crystal; space group; method; result
AlGa4BP6; P3m1; DFT-r2SCAN; hole conductivity effective mass (directional harmonic mean) 0.256 m_0
Ti2ZrSe6; R-3; DFT-PBEsol; electronic density of states near the Fermi level (within about 0.2 eV) 0.270 states/eV per atom